Simulation summary

3C-SiC (F-43m), Au on Si's site, 3C polytype, charge -2, spin 1/2, about Cs symmetry, nucleus: Si with 4 C at 1.84 to 1.91 Å, 1.84 Å from the atom with the most spin, mean of 2 alike by DD-PBE0 on HSE06 geometries → spin-up minus spin-down electron count in the atom's Voronoi cell 0.013 electrons
monoclinic HfO2 (P21/c), Te on O's site, charge -1, spin 1/2, on the O site with 3 Hf at a mean 2.08 Å, about C1 symmetry, nucleus: Hf with 7 O at 2.04 to 2.28 Å, 3.03 Å from the atom with the most spin by PBEsol on HSE06 geometries → spin-up minus spin-down electron count in the atom's Voronoi cell 0.155 electrons
Si-I, Au at a substitutional site complexed with Te at a substitutional site, charge 0, spin 1/2, about Cs symmetry, nucleus: Si with 4 Si at 2.32 to 2.36 Å, 3.84 Å from the atom with the most spin, mean of 2 alike by HSE → spin-up minus spin-down electron count in the atom's Voronoi cell 0.018 electrons, integrated s spin density inside the atomic PAW sphere 0.002 electrons, p-projected spin magnetization within the atom's PAW sphere 0.008 electrons
diamond-cubic Ge (Fd-3m), In on Ge's site next to a vacancy of Ge, at the measured lattice, charge 0, spin 1/2, about C2h symmetry, nucleus: Ge with 4 Ge at 2.45 to 2.48 Å, 4.16 Å from the atom with the most spin, mean of 2 alike by r2SCAN on HSE06 geometries (remark: probably depends on the cell's size; sensitive to the k-mesh) → spin-up minus spin-down electron count in the atom's Voronoi cell 0.017 electrons
ZrHfO4 (Pc), La-on-Zr substitution complexed with a H interstitial defect, polar orthorhombic phase, Hf and Zr in alternate (001) planes, charge -1, spin 1/2, about C1 symmetry, nucleus: Hf with 7 O at 2.04 to 2.25 Å, 3.46 Å from the atom with the most spin by PBEsol on HSE06 geometries (remark: this charge is never the stable one) → spin-up minus spin-down electron count in the atom's Voronoi cell 0.012 electrons
cubic In2O3, Cr-on-In substitution, charge +2, spin 1/2, on the In site with 6 O at a mean 2.19 Å, about C2 symmetry, nucleus: O with 1 Cr at 1.82 Å and 3 In at 2.32 to 2.36 Å, 1.82 Å from the atom with the most spin, mean of 2 alike by r2SCAN on HSE06 geometries → spin-up minus spin-down electron count in the atom's Voronoi cell 0.026 electrons
wurtzite AlN, Mg-on-Al substitution complexed with a Ti-on-Al substitution, charge -1, spin 1/2, about Cs symmetry, nucleus: Ti with 4 N at 1.90 to 2.09 Å, part of the defect and with the most spin by DD-PBE0 on HSE06 geometries → spin-up minus spin-down electron count in the atom's Voronoi cell 0.871 electrons
zinc-blende SiGe, Re-on-Si substitution, an ordered alloy, charge 0, spin 1/2, about D2d symmetry, nucleus: Ge with 3 Si at 2.41 Å and 1 Re at 2.42 Å, 2.42 Å from the atom with the most spin, mean of 4 alike by DD-PBE0 on HSE06 geometries → spin-up minus spin-down electron count in the atom's Voronoi cell -0.001 electrons